We ran r2SCAN meta-GGA on In substituting for Si (site 3 of 3) in Mo2Si3C5 (R3m) (1 in 12) and found that its electronic DOS in a window of about ±0.4 eV centered on the Fermi energy is 0.322 states/eV per atom.
When In substituting for Sn in tetragonal ordered Sn$_{0.5}$Ge$_{0.5}$Se$_2$ (#82) (under +1.5% of biaxial strain in the (001) plane, 1 in 5) is calculated with DFT (PBE), the M$_{tot}$ per cell is 0.919 μ_B and the maximum spin magnetic moment on a single atom is 0.055 μ_B.
We ran HSE06@PBE on a (100)-oriented slab of InGa$_2$P$_2$As (about 8 Å thick (on the ordered crystal's own axes), with Sb for the outermost As) and found that its calculated minimum direct energy gap is 1.909 eV.
When the (010) surface of TlGaAlP3 (Imm2) (6.0 Å film) is calculated with DFT (PBE), the E$_{surf}$ is 0.69 J m⁻².
We ran DFT (PBEsol) on orthorhombic YScAl$_2$N$_4$ (#65) and found that its average electron effective mass is 0.22 m₀.
We ran r2SCAN meta-GGA on the L10 PdNi (110) surface (#123) (5.6 Å film) and found that its electronic DOS in a window of about ±0.2 eV centered on the Fermi energy is 1.158 states/eV per atom, its spin polarisation of the electronic states near the Fermi level is -81.12 % and its maximum spin magnetic moment on a single atom is 1.045 μ_B.
We ran r2SCAN meta-GGA on the rhombohedral Li$_2$RhPtGa$_4$ (10$\bar{1}$0) surface (#166) (5.0 Å film) and found that its electronic DOS in a window of about ±0.2 eV centered on the Fermi energy is 0.379 states/eV per atom.
When the tetragonal Bi$_2$O$_2$Se (101) surface (#139) (7.4 Å film) is calculated with DFT (PBEsol), the ionization potential (IP) is 4.76 eV. Measurements on Bi2O2Se (I4/mmm) find an ionisation energy of 5.1 eV (n-type, valence band level).
We ran HSE06@PBE on the orthorhombic K$_4$HfCS$_6$ (010) surface (#44) (11.3 Å film) and found that its calculated energy band gap is 2.84 eV.
When Ga substituting for Si (site 2 of 4) in Si3C2Ge (Pmm2) (1 in 12) is calculated with DFT (PBEsol), the electronic DOS in a window of about ±0.4 eV centered on the Fermi energy is 0.109 states/eV per atom.
We ran DFT (PBE) on the orthorhombic CSi$_2$ (110) surface (#74) (3.8 Å film) (remark: doubtful: it includes the strain energy of another functional's geometry) and found that its E$_{surf}$ is 1.16 J m⁻².
We ran DFT (PBE) on Ta substituting for Mo in tetragonal ordered W$_{0.6}$Mo$_{0.4}$ (#139) (1 in 10) and found that its electronic DOS in a window of about ±0.4 eV centered on the Fermi energy is 0.481 states/eV per atom.
We ran DFT (PBE) on cubic BaCd$_3$O$_4$ (#221) and found that its Hill-averaged shear modulus G$_H$ is 36.54 GPa, its Young's modulus (Voigt–Reuss–Hill average) is 97.31 GPa, its ν (Hill average) is 0.331, its polycrystalline P-wave velocity is 4.565 km s⁻¹, its transverse acoustic velocity v$_T$ in polycrystalline form is 2.292 km s⁻¹ and its Debye characteristic temperature from elastic data is 303.3 K.
When monoclinic ordered Ga$_{0.375}$Al$_{0.625}$Sb (#8) is calculated with TPSS (remark: doubtful: it includes the strain energy of another functional's geometry), the formation energy per atom is -0.13 eV atom⁻¹.
We ran optB88-vdW on the cubic Mo (001) surface (#229) (12.6 Å film) and found that its electronic DOS in a window of about ±0.2 eV centered on the Fermi energy is 0.795 states/eV per atom.
We ran PW91 on the (111) surface of L12 MnPt3 (Pm-3m) (11.2 Å film) and found that its workfunction is 5.19 eV.
When monoclinic LuScTa$_2$O$_8$ (#3) is calculated with PBE0, the calculated largest energy gap near the Fermi level is 6.587 eV and the calculated HOMO-LUMO gap is 6.587 eV.
We ran DFT-LDA on O substituting for N (site 4 of 4) in Sc2InN3 (P-3m1) (16.7% O) and found that its length of lattice vector a is 3.191 Å, its c is 15.61 Å, its average distance from the impurity site to the 6 nearest atoms is 2.361 Å and its lattice volume change on a per-atom basis is 0.936 %.
When the neutral Ge self-interstitial in orthorhombic ordered Si$_{0.5}$Ge$_{0.25}$Sn$_{0.25}$ (#25) (32-atom cell) is calculated with r2SCAN meta-GGA, the calculated HOMO-LUMO gap is 0.000 eV.
When a neutral Si monovacancy (8-fold site) in C49-TiSi$_2$ (30-atom cell, Si-rich) is calculated with revTPSS (remark: doubtful: it includes the strain energy of another functional's geometry), the formation energy E$_f$ is 1.77 eV.
When neutral interstitial H in hexagonal HfSiC$_2$ (#186) (under +0.8% of biaxial strain in the (0001) plane (on the ordered crystal's own axes), 32-atom cell, from the pure elements) is calculated with DFT (PBEsol), the formation energy E$_f$ is 0.74 eV.
We ran r2SCAN meta-GGA on monoclinic Mo₃ReS₅Te₂Se (Pm, no. 6) (remark: doubtful) and found that its electronic DOS in a window of about ±0.4 eV centered on the Fermi energy is 0.312 states/eV per atom.
We ran DFT (PBEsol) on a free-standing 2D crystal of ordered CrBr$_{2.5}$Cl$_{0.5}$ and found that its total magnetic moment per atom is 0.75 Bohr magnetons per atom.
We ran DFT (PBEsol) on rhombohedral KScSTe (#160) and found that its calculated energy band gap is 0.68 eV.